DFT results

| compound | symmetry | method | remark | result |
|---|---|---|---|---|
| CoMnGe | Ima2 | DFT-r2SCAN | - | elastic tensor component C44 69.1 GPa; elastic tensor component C55 82.0 GPa; elastic tensor component C66 88.7 GPa |
| KMn2O4 | P-1 | r²SCAN+U | - | elastic tensor component C44 20.5 GPa; elastic tensor component C55 24.6 GPa; elastic tensor component C66 84.2 GPa; elastic tensor component C14 3.0 GPa; elastic tensor component C15 3.8 GPa; elastic tensor component C16 13.0 GPa |
| TlRbO₂ | R3̄m | DFT-r2SCAN | - | elastic tensor component C11 127 GPa; elastic tensor component C12 84.7 GPa; elastic tensor component C13 47.1 GPa; elastic tensor component C33 140 GPa; elastic tensor component C44 29.7 GPa; elastic tensor component C14 -5.0 GPa |
| Sc3Zn2In3 | P-62m | DFT-r2SCAN | - | elastic tensor component C11 126 GPa; elastic tensor component C12 48.0 GPa; elastic tensor component C13 61.8 GPa; elastic tensor component C33 89.8 GPa; elastic tensor component C44 76.2 GPa |
| ZnMg₂La₈ | C2/m | DFT-r2SCAN | - | elastic tensor component C44 17.7 GPa; elastic tensor component C55 12.6 GPa; elastic tensor component C66 16.4 GPa; elastic tensor component C15 -4.8 GPa; elastic tensor component C25 4.9 GPa; elastic tensor component C35 -1.5 GPa |
| VTl₃O₄ | Imm2 | DFT-r2SCAN | - | elastic tensor component C11 66.7 GPa; elastic tensor component C12 22.5 GPa; elastic tensor component C13 17.4 GPa; elastic tensor component C22 46.9 GPa; elastic tensor component C23 18.1 GPa; elastic tensor component C33 30.8 GPa |
| Ba5V5O14 | C2 | r²SCAN+U | - | elastic tensor component C46 -0.4 GPa |
| Bi₂RuZr₃Y₃ | P6̄2m | r²SCAN+rVV10 | - | elastic tensor component C11 138 GPa; elastic tensor component C12 55.1 GPa; elastic tensor component C13 58.3 GPa; elastic tensor component C33 107 GPa; elastic tensor component C44 58.6 GPa |
| V3Fe | Pm-3n | DFT-r2SCAN | - | elastic tensor component C11 358 GPa; elastic tensor component C12 97.0 GPa; elastic tensor component C44 67.5 GPa |
| NaBaZrF7 | Pnma | DFT-r2SCAN | - | elastic tensor component C11 76.9 GPa; elastic tensor component C12 41.9 GPa; elastic tensor component C13 34.2 GPa; elastic tensor component C22 116 GPa; elastic tensor component C23 29.7 GPa; elastic tensor component C33 80.2 GPa |
| LaPtAg2 | Cmcm | DFT-r2SCAN | - | elastic tensor component C44 28.0 GPa; elastic tensor component C55 37.6 GPa; elastic tensor component C66 22.7 GPa |
| Sr3RhO6 | C2/m | DFT-r2SCAN | - | elastic tensor component C46 -17.8 GPa |
| βI-CoLi₂SiO₄ | - | r²SCAN+U | - | elastic tensor component C44 50.7 GPa; elastic tensor component C55 42.1 GPa; elastic tensor component C66 48.0 GPa |
| BiCaO₃ | R3̄ | DFT-r2SCAN | - | elastic tensor component C15 2.9 GPa |
| Al₅Mg | P1 | DFT-r2SCAN | - | elastic tensor component C24 -10.1 GPa; elastic tensor component C25 2.2 GPa; elastic tensor component C26 -4.9 GPa; elastic tensor component C34 7.8 GPa; elastic tensor component C35 1.2 GPa; elastic tensor component C36 -1.7 GPa |
| Bi₃AgBa₄O₁₂ | Im3̄m | DFT-r2SCAN | - | elastic tensor component C11 206 GPa; elastic tensor component C12 71.8 GPa; elastic tensor component C44 51.6 GPa |
| gamma-TeO₂ | - | DFT-r2SCAN | - | elastic tensor component C44 46.4 GPa; elastic tensor component C55 42.2 GPa; elastic tensor component C66 28.4 GPa |
| Ba₄CaCu₂O₉C | Amm2 | DFT-r2SCAN | Its Cu is formally divalent, but has no moment here. Opposed spins weren't tried, and may lie lower and have a far wider gap, so this state and its values may be false | elastic tensor component C44 36.5 GPa; elastic tensor component C55 29.7 GPa; elastic tensor component C66 14.1 GPa |
| Au₂CuLa₃ | Cmmm | DFT-r2SCAN | - | elastic tensor component C11 94.2 GPa; elastic tensor component C12 50.8 GPa; elastic tensor component C13 53.0 GPa; elastic tensor component C22 89.8 GPa; elastic tensor component C23 49.8 GPa; elastic tensor component C33 93.7 GPa |
| Ru5GaGe4 | P4/mmm | DFT-r2SCAN | - | elastic tensor component C11 428 GPa; elastic tensor component C12 136 GPa; elastic tensor component C13 135 GPa; elastic tensor component C33 422 GPa; elastic tensor component C44 32.2 GPa; elastic tensor component C66 46.8 GPa |
| K2PbO2 | P-1 | DFT-r2SCAN | - | elastic tensor component C45 -0.4 GPa; elastic tensor component C46 0.2 GPa; elastic tensor component C56 0.3 GPa |
| Y₃LiSi₂O₈F₂ | C2/c | DFT-r2SCAN | - | elastic tensor component C11 208 GPa; elastic tensor component C12 76.6 GPa; elastic tensor component C13 74.9 GPa; elastic tensor component C22 192 GPa; elastic tensor component C23 77.2 GPa; elastic tensor component C33 204 GPa |
| Al₂Pt₂Y | I4/mmm | DFT-r2SCAN | - | elastic tensor component C11 148 GPa; elastic tensor component C12 128 GPa; elastic tensor component C13 124 GPa; elastic tensor component C33 187 GPa; elastic tensor component C44 42.9 GPa; elastic tensor component C66 45.4 GPa |
| Ir₆VTi₅ | Immm | DFT-r2SCAN | - | elastic tensor component C44 117 GPa; elastic tensor component C55 167 GPa; elastic tensor component C66 90.8 GPa |